Calculated properties

Task: estimate the TASK on r2SCAN geometries result for anatase TiO$_2$ (I41/amd) doped with H on 3.12% of the O sites (1.8×10²¹ cm⁻³) (periodically repeated neutral dopants, lattice constants fixed at the undoped r2SCAN values, no SOC) (remark: the same calculation in HSE06 missed its lab check).
Answer: calculated doped-minus-undoped band gap difference using the host-like band edges 0.189 eV

Q: What does LAK on r2SCAN geometries give for Zn$_2$SnO$_4$ (P$_{4122}$) with 6.25% of the Sn atoms replaced by Sb (7.7×10²⁰ cm⁻³) (periodically repeated neutral dopants, lattice constants fixed at the undoped r2SCAN values, no SOC) (remark: the same calculation in HSE06 missed its lab check)?
A: The calculated doped-minus-undoped band gap difference using the host-like band edges is -0.058 eV.

Q: What does TASK on r2SCAN geometries give for wurtzite-structure CdSe (P6₃mc) with an I concentration of 1.1×10²¹ cm⁻³, i.e. 6.25% of the Se replaced (ordered doping with neutral centers, lattice parameters constrained to undoped r2SCAN+rVV10 values, excluding spin-orbit coupling) (remark: the same calculation in HSE06 missed its lab check)?
A: The calculated doped-minus-undoped band gap difference using the host-like band edges is -0.072 eV.

Task: estimate the LAK on r2SCAN geometries result for AlP:C (F-43m, N_C = 3.8×10²⁰ cm⁻³, 1.56% of Al sites) (periodically repeated neutral dopants, lattice constants fixed at the undoped r2SCAN values, no SOC) (remark: not checked against measurements; other states lie between the host-like edges).
Answer: calculated doped-minus-undoped band gap difference using the host-like band edges -0.024 eV

Q: What does r2SCAN give for InAlP$_2$:Ge (P-4m2, 12.5% of In sites, [Ge] = 1.4×10²¹ cm⁻³) (ordered alloy, neutral dopants in a periodic supercell, undoped r2SCAN lattice parameters, without SOC) (remark: not checked against measurements)?
A: The calculated doped-minus-undoped band gap difference using the host-like band edges is -0.043 eV.

Q: What does LAK on r2SCAN geometries give for Zn$_2$SnO$_4$ (P$_{4122}$) with 3.12% of the Zn atoms replaced by Si (7.7×10²⁰ cm⁻³) (ordered neutral dopants, site CN = 4 (O neighbors), undoped-host lattice (r2SCAN), site sym. 2, w/o SOC) (remark: the same calculation in HSE06 missed its lab check; another form is close in energy, and other methods may prefer it)?
A: The calculated doped-minus-undoped band gap difference using the host-like band edges is -0.098 eV.

Task: estimate the TASK on r2SCAN geometries result for BP (F-43m) with Be on 1.56% of the B sites (6.7×10²⁰ cm⁻³) (periodic array of neutral dopants, at the undoped r2SCAN lattice, no spin-orbit coupling) (remark: the same calculation in HSE06 missed its lab check).
Answer: calculated doped-minus-undoped band gap difference using the host-like band edges -0.060 eV

Task: estimate the r2SCAN on r2SCAN+rVV10 geometries result for 2H-MoTe$_2$ (P63/mmc) with a substitutional Se_Te density of 5.4×10²⁰ cm⁻³ (2.08% of the Te sublattice) (bulk layered material, ordered neutral dopants, lattice constants fixed at pristine r2SCAN+rVV10 values, SOC neglected) (remark: the same calculation in HSE06 missed its lab check).
Answer: calculated doped-minus-undoped band gap difference using the host-like band edges 0.001 eV

Task: estimate the TASK on r2SCAN geometries result for Pb-doped SiGe (F-43m, 3.7×10²⁰ cm⁻³, 1.56% of Ge sites substituted) (ordered alloy, periodic array of neutral dopants, at the undoped r2SCAN lattice, no spin-orbit coupling) (remark: the same calculation in HSE06 missed its lab check).
Answer: calculated doped-minus-undoped band gap difference using the host-like band edges -0.032 eV

Q: What does r2SCAN give for InAlP2 (P-4m2) with S on 6.25% of the P sites (1.4×10²¹ cm⁻³) (ordered alloy, periodic array of neutral dopants, at the undoped r2SCAN lattice, no spin-orbit coupling) (remark: the same calculation in HSE06 missed its lab check)?
A: The calculated doped-minus-undoped band gap difference using the host-like band edges is 0.030 eV.

Q: What does TASK on r2SCAN geometries give for heavily doped InGaZnO$_4$ (R3m) in which 1.4×10²¹ yttrium atoms per cm³ replace 11.1% of the zinc atoms (crystal with separate Ga and Zn layers, neutral dopants in a periodic supercell, undoped r2SCAN lattice parameters, without SOC) (remark: the same calculation in HSE06 missed its lab check)?
A: The calculated doped-minus-undoped band gap difference using the host-like band edges is 0.161 eV.

Q: What does HSE06 on r2SCAN geometries give for Si-doped GaAlAs$_2$ (P-4m2, 6.25% of Ga sites substituted, 6.8×10²⁰ cm⁻³) (ordered alloy, neutral dopants in a periodic supercell, undoped r2SCAN lattice parameters, without SOC) (remark: this method missed its lab check)?
A: The calculated doped-minus-undoped band gap difference using the host-like band edges is -0.088 eV.